Computed values

| formula | space group | system | method | remark | specific surface energy [J m⁻²] |
|---|---|---|---|---|---|
| (001)-oriented ScPdSi surface | Pnma | 7.5 Å film | r²SCAN+SOC | - | 1.89 |
| (100)-oriented CeAgAs₂ surface | P4/nmm | 4.0 Å film | DFT (LDA) | doubtful: it includes the strain energy of another functional's geometry | 1.28 |